Calculated properties

We ran GGA-PBEsol on La<sub>2</sub>SbSe [R-3m, rhombohedral] and found that its average volume per atom is 30 Å³/atom.

We ran HSEsol on a 2D sheet of InSiTe<sub>3</sub> (ε<sub>biax</sub> = +3% in plane) and found that its calculated energy gap is 1.4 eV.

When In<sub>2</sub>RuZr<sub>6</sub> [P-62m, hexagonal] is calculated with GGA-PBEsol (remark: without LO-TO splitting), the highest phonon wavenumber at q = 0 (without LO–TO splitting) is 202 cm⁻¹.

We ran SevenNet-0 (machine-learned potential) on copper(I) nitride [Pm-3m, cubic] (+5.4% [001]/[110] shear strain) and found that its E<sub>strained</sub> − E<sub>unstrained</sub> is 2.333 meV per atom and its shear stress is 1.000 GPa.